Calculated properties

bare TiN(100), reaction [C4H9S]* + InMe3 → Me* + [C4H9S]InMe2 (InMe3 = trimethylindium) at a full inhibitor layer of butanethiol (bound by BuSH → C4H9S* + ½ H2; 5.6 per nm²), 1.78 nm² cell / rev-vdW-DF2//r2SCAN+rVV10 (remark: not checked against measurements; in the adsorbed product the ligand only bridges to the surface; other bonds change too; the reference layer relaxed to a lower form) / reaction energy (from the separated reactants to the adsorbed products): 1.42 eV
Si-OH/Ge-H-terminated Si$_{0.5}$Ge$_{0.5}$(100), every dimer having OH on its Si and H on its Ge, on alternate sides of the row, reaction Ge-H* + MoCl5 → Ge-MoCl4* + HCl at a full inhibitor layer of (dimethylamino)trimethylsilane (bound by SiMe3(NMe2) + H* → SiC3H9* + C2H7N; 3.3 per nm²), less one molecule per cell,, in-plane cell area 1.22 nm² / r2SCAN+rVV10 (remark: not checked against measurements; one random arrangement of the alloy) / reaction energy (from the separated reactants to the separated products): -0.12 eV
hydroxylated monoclinic ZrO2(-111), with 4.5 bridging OH per nm², reaction Ru(tmm)(CO)3 → Ru(tmm)(CO)2* + CO (Ru(tmm)(CO)3 = tricarbonyl(trimethylenemethane)ruthenium) at a full inhibitor layer of ethanol (bound by EtOH + OH* → C2H5O* + H2O; 4.5 per nm²), 1.33 nm² cell / ωB97M-V//r2SCAN+rVV10 (remark: not checked against measurements; other bonds change too) / reaction energy (from the separated reactants to the adsorbed products): 2.15 eV / reaction energy (from the separated reactants to the separated products): 1.37 eV
clean Ru(0001) surface, reaction [C4H7O]* + HfCp2Me2 → Me* + [C4H7O]Hf(C5H5)2Me* (HfCp2Me2 = bis(cyclopentadienyl)dimethylhafnium) at a full inhibitor layer of butanal (bound by butanal → C4H7O* + ½ H2; 3.8 per nm²), less one molecule per cell,, in-plane cell area 1.57 nm² / optB88-vdW//r2SCAN+rVV10 (remark: not checked against measurements) / reaction energy (from the separated reactants to the adsorbed products): -1.85 eV
clean Cu(110) surface, reaction [C4H9S]* + HfCl4 → Cl* + [C4H9S]HfCl3 at a full inhibitor layer of butanethiol (bound by BuSH → C4H9S* + ½ H2; 5.6 per nm²), in-plane cell area 1.08 nm² / optB88-vdW//r2SCAN+rVV10 (remark: not checked against measurements) / reaction energy (from the separated reactants to the separated products): 1.10 eV
a-HfO$_{2}$ with a surface OH coverage of 6.7 per nm², reaction HfCl4 → HfCl3* + Cl* at a full inhibitor layer of dichlorodimethylsilane (bound by SiMe2Cl2 + H* → SiC2H6Cl* + HCl; 3.3 per nm²), in-plane cell area 1.19 nm² / optB88-vdW//r2SCAN+rVV10 (remark: not checked against measurements; one patch of a glass that a learned potential made) / reaction energy (from the separated reactants to the adsorbed products): 0.95 eV
dimerized Ge(100)-(2×1) surface saturated with one H atom per dimer atom, reaction Ge-H* + MoOCl4 → Ge-MoOCl3* + HCl, in-plane cell area 1.28 nm² / HSE06-D3(BJ)//r2SCAN+rVV10 (remark: not checked against measurements) / reaction energy (from the separated reactants to the adsorbed products): -0.95 eV / reaction energy (from the separated reactants to the separated products): -0.66 eV / desorption energy of the gaseous product: 0.30 eV
clean W(110) surface, reaction TaCl5 → TaCl4* + Cl* at a full inhibitor layer of butanethiol (bound by BuSH → C4H9S* + ½ H2; 6.1 per nm²), less one molecule per cell,, in-plane cell area 1.48 nm² / rev-vdW-DF2//r2SCAN+rVV10 (remark: not checked against measurements; the inhibitors move aside, over an unknown barrier; the reference layer relaxed to a lower form) / reaction energy (from the separated reactants to the adsorbed products): -0.84 eV